Simulation summary

| Crystal | Space group | Case | Method | Remark | Result |
|---|---|---|---|---|---|
| CaZnGe | P63/mmc | - | optB86b-vdW | - | density of states within about 0.2 eV of the Fermi level 0.164 states/eV per atom |
| GaAu2Ti | P4/mmm, #123 | - | LDA (VWN) | - | density of states within about 0.2 eV of the Fermi level 0.945 states/eV per atom; mean Fermi velocity 3.873 10⁵ m/s; largest spin moment on one atom 0.000 μB |
| molybdenum diphosphide (MoP2) | Cmc2_1, #36 | under 3 GPa pressure | HISS | - | density of states within about 0.2 eV of the Fermi level 0.107 states/eV per atom |
| beta-hafnium | - | - | DFT (LDA) | - | density of states within about 0.2 eV of the Fermi level 1.893 states/eV per atom; mean Fermi velocity 4.015 10⁵ m/s |
| Gd3S2F4 | I4/mmm, #139 | uniaxial strain ∥ [001]: -3% | DFT (r2SCAN) | doubtful: the average over energy may be far from the value at the Fermi level itself, and can even change the other way | density of states within about 0.2 eV of the Fermi level 1.229 states/eV per atom |
| IrRhZnGa | F-43m | - | SCAN+rVV10 | - | density of states within about 0.2 eV of the Fermi level 0.226 states/eV per atom; mean Fermi velocity 10.01 10⁵ m/s |
| Ni2PdCoSi4 | Pm, #6 | -1.5% (001) biaxial strain | MS-B86bl | - | density of states within about 0.2 eV of the Fermi level 0.245 states/eV per atom; energy relative to the unstrained cell 5.783 meV/atom; mean in-plane stress, positive in tension -4.948 GPa |
| AuNi2 | P-3m1, #164 | - | r²SCAN+SOC | - | density of states within about 0.2 eV of the Fermi level 0.975 states/eV per atom; largest spin moment on one atom 0.733 μB; largest orbital moment on one atom, in size 0.052 μB |
| Pt2MnZr | P4/mmm, #123 | - | DFT-PBEsol | - | density of states within about 0.2 eV of the Fermi level 0.565 states/eV per atom; mean Fermi velocity 4.011 10⁵ m/s; spin polarisation near the Fermi level -80.68 %; shear modulus (Hill average) 99.28 GPa; Young's modulus (Hill average) 257.1 GPa; elastic constant C11 293.3 GPa |
| AlZr3C | Pm-3m, #221 | +1% (001) biaxial strain | N12 | - | density of states within about 0.2 eV of the Fermi level 0.437 states/eV per atom; energy relative to the unstrained cell 3.407 meV/atom; mean in-plane stress, positive in tension 3.263 GPa |
| Cu2Ag7 | I4/mmm, #139 | - | DFT (r2SCAN) | - | density of states within about 0.2 eV of the Fermi level 0.262 states/eV per atom |
| Mo8Cu | I4/mmm, #139 | uniaxial strain ∥ [110]: +1.5% | PBEsol+SOC | - | density of states within about 0.2 eV of the Fermi level 0.792 states/eV per atom |
| Ba2SbGeAs | P2_1/m, #11 | lattice parameters set to Ba2SbSnAs values | DFT (r2SCAN) | doubtful | density of states within about 0.2 eV of the Fermi level 0.089 states/eV per atom |
| Cd3Mg2Ba | P4/mmm, #123 | - | DFT (r2SCAN) | - | density of states within about 0.2 eV of the Fermi level 0.436 states/eV per atom |
| AlCo4Mn2Ge | P4/mmm, #123 | uniaxial strain ∥ [001]: +3% | DFT (LDA) | - | density of states within about 0.2 eV of the Fermi level 0.442 states/eV per atom; spin polarisation near the Fermi level 89.44 %; largest spin moment on one atom 2.743 μB |
| Sc3Mg5 | I4/mmm, #139 | - | DFT-PBEsol | - | density of states within about 0.2 eV of the Fermi level 0.917 states/eV per atom |
| In4Fe3Mn2 | P-3m1, #164 | under 12 GPa pressure | DFT-PBEsol | - | density of states within about 0.2 eV of the Fermi level 0.633 states/eV per atom; spin polarisation near the Fermi level -19.17 %; largest spin moment on one atom 2.888 μB |
| rutile-type ruthenium dioxide | - | +2.25% [100]/[001] shear strain | PBEsol+SOC | - | density of states within about 0.2 eV of the Fermi level 0.596 states/eV per atom |
| Sb2AsTe | R-3m, #166 | lattice parameters set to Bi2AsTe values | r²SCAN+SOC | doubtful | density of states within about 0.2 eV of the Fermi level 0.648 states/eV per atom; mean Fermi velocity 8.417 10⁵ m/s |
| Ce2O2Cl5 | Cmmm, #65 | - | PBEsol+D3(BJ)-ATM | - | density of states within about 0.2 eV of the Fermi level 0.642 states/eV per atom |
| Ag6Au2Mn | P-1, #2 | uniaxial strain ∥ [100]: -2% | v2-sregTM | - | density of states within about 0.2 eV of the Fermi level 0.343 states/eV per atom; spin polarisation near the Fermi level -17.73 %; largest spin moment on one atom 4.022 μB |
| RuRh | P-3m1 | +1% uniaxial strain along [11-20] | optB88-vdW | - | density of states within about 0.2 eV of the Fermi level 1.188 states/eV per atom |
| AlMo2N | P6_3/mmc, #194 | -1% (11-20) biaxial strain | r²SCAN+rVV10 | - | density of states within about 0.2 eV of the Fermi level 0.631 states/eV per atom |
| gamma-titanium aluminide | P4/mmm, #123 | +3% [110]/[001] shear strain | DFT (r2SCAN) | - | density of states within about 0.2 eV of the Fermi level 0.794 states/eV per atom; mean Fermi velocity 4.081 10⁵ m/s; energy relative to the unstrained cell 5.638 meV/atom; shear stress 3.744 GPa |